[HSE06+D3] monoclinic C4O2Se4 (P21/c), P = 1.5 GPa: cell parameter a = 3.952 Å, length of lattice vector b = 11.55 Å, lattice parameter c = 7.887 Å, mass density = 3.666 g/cm³, average nearest-neighbor distance ⟨dNN⟩ = 1.498 Å, minimum distance from O to its nearest neighbors = 1.203 Å
[GGA-PBEsol] tetragonal Al3Co4Si (P4/mmm), P = 10 GPa: net magnetization = 0.12 μB/atom
[GGA-PBEsol] hexagonal CuNiLaNaAs2 (P-6m2), biaxially strained by +0.8% in the (0001) plane: electronic density of states near the Fermi level (within about 0.4 eV) = 0.545 states/eV per atom, strain energy per atom = 1.608 meV per atom, average in-plane stress (σxx + σyy)/2 (tensile > 0) = 1.568 GPa
[r2SCAN meta-GGA] orthorhombic Fe3NiO6 (Cmmm), -1.5% strain applied along the [001] axis: electronic density of states near the Fermi level (within about 0.2 eV) = 0.183 states/eV per atom, spin polarization around the Fermi energy = -40.16 %, maximum local spin moment = 3.894 μB, strain energy per atom = 2.025 meV per atom, tension-positive uniaxial stress = -4.100 GPa
[r2SCAN+D3(BJ)] monoclinic BaO4 (P2/m): average Ba-site bond length (10 nearest neighbors) = 2.807 Å
[GGA-PBEsol] KSrSb (P4/nmm) (remark: without LO-TO splitting): maximum zone-center phonon frequency (no LO-TO splitting) = 140 1/cm
[GGA-PBEsol] Cu2SnSb (P-6m2), on the lattice of Ni2SnSb (remark: doubtful): average Fermi velocity = 9.219 10⁵ m/s
[OFR2] trigonal IrRbPO6 (P312): electronic density of states near the Fermi level (within about 0.2 eV) = 0.544 states/eV per atom, spin polarization around the Fermi energy = 28.55 %, maximum local spin moment = 0.600 μB
[rVV10] triclinic C12H10CuN12 (P-1), biaxially strained by -0.75% in the (001) plane: net magnetization = 0.03 μB/atom
[r2SCAN meta-GGA] tetragonal AlYLa2O6 (I4/m): volume = 12.9 Å³/atom
[MS2] trigonal AlFeKH6 (P312) (remark: doubtful: it includes the strain energy of another functional's geometry): formation energy per atom = -0.31 eV atom⁻¹
[PET-OMat-S (machine-learned potential)] orthorhombic Cu4Ag3Ni (Pmm2): GH = 31.40 GPa, VRH-averaged elastic modulus E = 86.76 GPa, νH = 0.382, longitudinal sound velocity vl (polycrystalline) = 4.153 km/s, polycrystalline shear wave velocity = 1.817 km/s, elastic-constant Debye temperature TD = 254.1 K
[DFT-LDA] trigonal TiMgCl6 (P3) (remark: doubtful: it includes the strain energy of another functional's geometry): formation energy per atom = -1.86 eV atom⁻¹
[rev-vdW-DF2] TaMo2Se2Te4 (P3m1): formation energy per atom = -0.39 eV atom⁻¹
[HSE06 hybrid DFT] tetragonal AlGaCo (P42/mmc) (remark: doubtful: it includes the strain energy of another functional's geometry): formation energy per atom = -0.22 eV atom⁻¹
[MACE-MPA-0 (machine-learned potential)] Pb3Cd2S5 (I4/mmm): lowest zone-center optical phonon frequency (negative if imaginary) = -83.78 1/cm